Computed values

the aqueous conversion of [Cu(C4H4O6)(H2O)2]⁻ (roughly seesaw, singlet, ligand bound by 2 alcohol OH, protonated at coordinated alcohol O ×2) to [Cu(C4H4O6)(H2O)2]⁻ (seesaw, singlet, ligand bound by 1 alcohol OH and 1 carboxyl O, protonated at alcohol O and coordinated alcohol O) (ligand, in any protonation state: L-tartrate) was studied in r²SCAN-D4/SMD//B3LYP-D4 with no outer waters (remark: not checked against measurements), where its standard Gibbs energy change at 25 °C equals -3.6 kJ/mol.

The band of the antisymmetric deformation of CH3 bonded to O (mixed with the antisymmetric deformation of CH3 bonded to C; 2 modes per cell) at the reacting site after the step N-H* + Hf(MeCp)2Me(OMe) → N-Hf(MeCp)2(OMe)* + CH4 on β-Si3N4(0001) with 6.0 NH2 and 6.0 NH per nm² (1.5 nm² cell) was studied in r²SCAN+rVV10 (remark: not checked against measurements; the product may have lower forms), where its infrared intensity (per cell, field normal to the surface) equals 4.3 km/mol.

wurtzite GaN with 8.33% Sc on the cation sublattice ((0001) film at -2% biaxial strain, one quasi-random Ga44Sc4N48 cell, lowest unconstrained path found for polarization reversal in 48 formula units) was studied in GGA-PBEsol (remark: not checked against measurements), where its switching barrier equals 111.6 meV per formula unit.

CH$_{3}$CHCH* on mixed Ru/Si-terminated RuSi(110) (CsCl structure) was studied in rev-vdW-DF2, where its net Bader charge on the adsorbate equals -0.90 e, its work function change on adsorption (one adsorbate per 0.97 nm²) equals -0.55 eV and its highest harmonic wavenumber of the adsorbate equals 3020 cm-1.

Within optB88-vdW//rev-vdW-DF2, the dissociation of an adsorbed C6 chain into CCCC* and C2* on the Al/Sc-terminated Al$_{3}$Sc(111) surface (chain-C6: a chain of bare carbon atoms) (remark: the same calculation in rev-vdW-DF2 missed its lab check) is found to have an activation barrier from the adsorbed reactant of 1.20 eV.

Within ωB97M-V//ωB97X-D3(BJ), gaseous BMe(OH)2 (name: dihydroxy(methyl)borane) is found to have a change in the cation's energy on relaxing from the neutral's geometry of -1.19 eV.

wz-AlN:B,Y with 12.5% B and 12.5% Y as percentages of all cation sites (stress-free, one quasi-random Al36B6Y6N48 cell) was studied in r²SCAN+rVV10, where its mean Bader charge of Al equals 2.49 e, its mean Bader charge of Y equals 1.98 e, its mean Bader charge of B equals 2.24 e and its mean Bader charge of N equals -2.40 e.

The ledge along [$\bar{1}$2$\bar{1}$0] characteristic of vicinal planes tilted towards (0001) from the (10$\bar{1}$1) face of Ru (#194) (unreconstructed, terrace ending in a close pair of planes, one layer high, from the vicinal (20-23) surface with terraces 10.8 Å wide, lowest-energy edge termination in PBEsol, whose least coordinated atom is Ru with 7 neighbours) was studied in LDA on rescaled PBEsol geometries (remark: such dipoles came out smaller than the few measured ones), where its step dipole moment per period (positive if it lowers the work function) equals 0.171 D.

An O vacancy (charge +1; the missing O was bonded to 3 Ga; nearest metals Ga at 1.8 Å, Ga at 2.2 Å, Ga at 2.2 Å, Ga at 2.7 Å and Ga at 3.4 Å) in amorphous In-Ga mixed oxide with a molar In-to-Ga ratio of 1:5 was studied in r²SCAN (remark: not checked against measurements; a learned potential made the glass; this form is never the stable one in HSE06), where its standard deviation of the whole ESR pattern from In, Ga and H hyperfine splittings equals 127.4 mT, its standard deviation of the whole ESR pattern from In, Ga and H hyperfine splittings (without the nucleus that adds most) equals 19.1 mT and its participation ratio of the spin (as a share of a cell of about 180 atoms) equals 0.025.

Bis(cyclopentadienyl)dimethylhafnium adsorbed on hydroxylated monoclinic ZrO$_{2}$ ($\bar{1}$11) surface with a bridging OH density of 4.5 nm⁻² (1.33 nm² cell) was studied in r²SCAN+rVV10 (remark: includes a rearrangement of the surface), where its change in the cell's dipole moment on adsorption (positive if its positive end points outward) equals 0.38 e Å, its zero-point correction to the adsorption energy equals 0.05 eV and its harmonic entropy of adsorption (250 °C, 1 bar) equals -194 J/(mol K).

Within r²SCAN + Boltzmann transport with a constant mean free path, orthorhombic CuTe (r2SCAN structure, axes a < b < c) (remark: this method missed its lab check; without dispersion, so weakly bound layers or chains may lie too far apart; the lattice has imaginary phonons at 295 K in one or more functionals; so anisotropic that a polycrystal's value can lie far from the mean; numerically unsure, as it hardly conducts in one direction) is found to have an ordinary weak-field Hall coefficient at 295 K (negative if electron-like) (field along a) of -1.31 ×10⁻¹⁰ m³/C, an ordinary weak-field Hall coefficient at 295 K (negative if electron-like) (field along b) of -2.85 ×10⁻¹⁰ m³/C, an ordinary weak-field Hall coefficient at 295 K (negative if electron-like) (field along c) of 1.03 ×10⁻¹⁰ m³/C and an ordinary weak-field Hall coefficient at 295 K (negative if electron-like) (averaged over directions) of -1.04 ×10⁻¹⁰ m³/C.

Rh self-diffusion along the coincidence interface of Rh(111) with bcc Ta(110) (matched at 6:5 surface cells, rotated by 19.5°, Ta strained by -0.4% and -2.4%) was studied in r²SCAN (remark: this method missed its lab check; an idealized interface; metastable, as the host can rebuild around the defect; the defect probably lies lower away from the interface), where its activation energy in the easiest direction minus the bulk's equals -0.61 eV.

wz-GaN:Zn,W with 6.25% Zn and 2.08% W as percentages of all cation sites (stress-free, one quasi-random Ga44Zn3WN48 cell) was studied in r²SCAN (remark: not checked against measurements), where its static permittivity perpendicular to c (at fixed strain) equals 10.16 and its static permittivity along c (at fixed strain) equals 11.64.

the scandium adatom on the Al termination of CsCl-type ScAl(100) (ideal cut, lowest-energy termination) was studied in r²SCAN (remark: not checked against measurements; its lowest form is Sc on Al's site plus Al adatom; uses lower magnetic states in which it wasn't relaxed), where its Vineyard attempt frequency equals 8.2 THz and its magnitude of the saddle's imaginary frequency equals 2.9 THz.

Within TASK on r²SCAN geometries, InGaZnO4 (R3m) with Y on 25% of the Zn sites (3.1×10²¹ cm⁻³) (crystal with Ga and Zn in separate layers, periodic array of neutral dopants, at the undoped r2SCAN lattice, no spin-orbit coupling) (remark: the same calculation in HSE06 missed its lab check) is found to have an optical effective mass of the electrons of 0.649 m_e and a unscreened plasma energy of 2.55 eV.

the formation of the IrO$_{2}$H⁺/H⁻ ion pair in electron collisions with free IrO$_{2}$H$_{2}$ molecules was studied in CCSD(T)//ωB97X-D3(BJ) (remark: not checked against measurements; some of this molecule's thresholds have a large triples correction), where its thermochemical threshold energy at 0 K equals 11.80 eV.

A Hf atom (in C6H20HfN3O3Sn; bonded to 3 O and N, and to 2 O of the surface) of the adsorbed product of the step Hf-O-H* + Sn(NMe2)4 → Hf-O-Sn(NMe2)3* + HNMe2 (earlier: HfCl4 binds at O-H and loses Cl as HCl, then H2O replaces the grafted group's Cl with OH, releasing HCl (three times)) on low-cristobalite SiO$_{2}$ (101) facet terminated by single silanols at 4.9/nm² (coverage 0.61 per nm²) was studied in r²SCAN on r²SCAN+rVV10 geometries (remark: the product may have lower forms), where its Bader charge of Hf (ground state) equals 2.63 e, its Bader charge of Hf (with the core hole, counting its charge) equals 2.79 e and its adsorbate's gain of Bader electrons with the core hole (which overstates the charge transfer) equals 0.28.

A vanadium-for-gallium substitution in GaAs (neutral, 2 unpaired electrons) was studied in PBEsol (partly with r²SCAN force constants) + T-matrix and Boltzmann transport (remark: the same calculation in r2SCAN missed its lab check; leaves out scattering by the defect's spin or reorientation; from a small supercell, whose images affect the defect strongly), where its threshold defect concentration (lowering the lattice thermal conductivity at 300 K by 10%) equals 2.9e+19 cm⁻³ and its threshold defect concentration (lowering the lattice thermal conductivity at 300 K by 50%) equals 5.1e+20 cm⁻³.

Within harmonic transition-state theory on optB88-vdW//rev-vdW-DF2, the SiH$_{3}$SiHSiH$_{3}$* → SiH$_{3}$SiH* + SiH$_{3}$* step on the Si-terminated IrSi(011) surface, indexed with b < a < c (remark: the same calculation in rev-vdW-DF2 missed its lab check on barriers; an adsorbate has partly split) is found to have a log10 of the forward rate constant in s⁻¹ (200 °C) of 5.7, a log10 of the forward rate constant in s⁻¹ (300 °C) of 6.8 and a log10 of the forward rate constant in s⁻¹ (400 °C) of 7.6.

the aqueous reaction HOCl + GeH2(GeH3)2 → HCl + GeH(OH)(GeH3)2 (undissociated molecules at 1 mol/L in pure water, no explicit solvent) was studied in LC-ωPBE-D3(BJ)/SMD//B3LYP-D4 (remark: checked against only a few measurements), where its Gibbs energy of reaction at 25 °C equals -270.6 kJ/mol.

Within r²SCAN on HSE06 geometries, the hydrogen–vacancy complex (H$_\text{i}$–V$_\text{Zn}$) in ZnO (charge +1, spin 1, about Cs symmetry, nucleus: O with 3 Zn at 2.01 to 2.02 Å, with the most spin, mean of 2 alike) is found to have a quadrupole coupling eQVzz/h of ¹⁷O of -5.79 MHz and a net spin on the atom (in its Voronoi cell) of 0.514 electrons.

NH_Te defect in free-standing single-layer 2H-MoTe$_{2}$ was studied in rev-vdW-DF2, where its most stable charge with Fermi level in mid gap equals 0.00 e.

An In atom (bonded to 6 O; to 5 O without the defect; 3.24 Å from the defect) at interstitial H (charge -1; as a hydroxyl; nearest metals In at 2.5 Å, In at 2.7 Å, Ga at 2.8 Å, In at 2.8 Å and In at 2.9 Å) in amorphous oxide with a metal composition of In:Ga:Zn = 2:2:1 was studied in HSE06 on r²SCAN geometries (remark: such values missed their lab check, which had only other elements; a learned potential made the glass; metals trap two of the electrons, and in HSE06 such forms are almost never as stable as charge +1), where its quadrupole coupling C_Q of ¹¹⁵In equals -320 MHz.

Within r²SCAN, interstitial O in a stack with an a-HfO$_{2}$ dielectric, TiN(001) top and bottom electrodes and 5.2 extra O per nm² (9.4 Å from the electrode's outer plane at interface 2, in the amorphous HfO2, 8.6×10¹³ per cm²) (remark: one site in one model; includes a wider rearrangement of the stack; a lone defect's would differ; only one void was searched; not checked against measurements) is found to have a formation energy at the electrode's Fermi level (against O2 molecules) of -0.85 eV.